Simulation summary

[r²SCAN+U+rVV10] Mg3MnI8 [R-3m]: modulus of the Mn atomic spin moment with SO coupling = 4.62 μ_B
[r²SCAN] TaVCoPt [Pmmm]: magnitude of e²qQ/h at the V site = 2.33 MHz, highest V NQR frequency = 0.498 MHz, main component V_zz of the EFG tensor at Co = 1.12 ×10²¹ V/m², cobalt electric field gradient (EFG) asymmetry parameter = 0.96, magnitude of e²qQ/h at the Co site = 11.3 MHz, highest Co NQR frequency = 2.19 MHz
[r²SCAN + SOC] C₁₃H₁₀CdCl₂N₆ [P-1]: magnitude of the valence-band spin splitting = 0.00 meV, valence-band linear Rashba/Dresselhaus spin-splitting coefficient = 0.00 eV Å, conduction-band spin splitting Δ_c = 0.00 meV, SOC-induced spin-splitting parameter α (conduction band) = 0.00 eV Å
[r²SCAN+rVV10] C₃₂H₃₆N₈O₂Tl₂ [P-1]: main component V_zz of the EFG tensor at Tl = -118 ×10²¹ V/m², thallium electric field gradient (EFG) asymmetry parameter = 0.09, main component V_zz of the EFG tensor at O = 15.6 ×10²¹ V/m², oxygen electric field gradient (EFG) asymmetry parameter = 0.99, magnitude of e²qQ/h at the O site = 9.66 MHz, highest O NQR frequency = 2.56 MHz
[r²SCAN] TiV₆Ga [Amm2]: main component V_zz of the EFG tensor at Ti = 2.32 ×10²¹ V/m², titanium electric field gradient (EFG) asymmetry parameter = 0.67, magnitude of e²qQ/h at the Ti site = 13.8 MHz, highest Ti NQR frequency = 2.83 MHz, main component V_zz of the EFG tensor at Ga = -2.65 ×10²¹ V/m², gallium electric field gradient (EFG) asymmetry parameter = 0.08
[r²SCAN+U+rVV10 shifted to the HSE06 gap] WCl₃ [P1]: calculated offset of the absorption onset above the band gap = 0.19 eV, energy at which direct absorption first reaches 10 per micrometre = 2.03 eV, 589 nm absorption coefficient due to k-conserving transitions = 15 per μm, theoretical maximum power conversion efficiency of a 0.5 μm thick solar cell from direct absorption = 24.9 %
[r²SCAN+rVV10] SrUBr6 [C2/c]: formation energy = -1.9 eV/atom
[r²SCAN] LuMnGe₂ [Cmmm]: average Bader volume per Lu atom = 14.8 Å³, average Bader volume per Mn atom = 12.9 Å³, average Bader volume per Ge atom = 21.9 Å³
[r²SCAN+U] Ti₃O₅ [C2/m]: maximum spin moment within an atomic sphere = 0.60 μ_B
[r²SCAN] K3AgHf3S8 [R-3m]: valence-band separation E_v1 − E_v2 = 0.83 eV
[r²SCAN] Fr₂TlPdF₆ [Fm-3m]: conduction-band effective mass = 0.87 m0
[r²SCAN] LiBe₂PH₂ [P2₁/m]: formation energy = -0.4 eV/atom
[r²SCAN+rVV10] C₉H₉Br₃ [P-1]: K/μ = 2.33, v_l = 2.86 km/s, sound velocity v_T (shear mode) = 1.49 km/s, mean sound velocity v_m = 1.67 km/s, Debye temp. = 220 K, κ_L,min = 0.64 W m⁻¹ K⁻¹
[r²SCAN+rVV10] Na2SrThS4 [P2/m]: main component V_zz of the EFG tensor at Sr = 3.27 ×10²¹ V/m², strontium electric field gradient (EFG) asymmetry parameter = 0.37, magnitude of e²qQ/h at the Sr site = 24.1 MHz, highest Sr NQR frequency = 3.97 MHz, main component V_zz of the EFG tensor at Th = 18.3 ×10²¹ V/m², thorium electric field gradient (EFG) asymmetry parameter = 0.91
[r²SCAN] NiPd2As4 [C2/m]: 450 nm reflectance = 56 %, 550 nm reflectance = 61 %, 633 nm reflectance = 65 %, 650 nm reflectance = 64 %
[r²SCAN] Sr₇SnN₆ [Pbcn]: nearest-neighbour Sn–N distance = 2.09 Å, nearest-neighbour Sr–N distance = 2.44 Å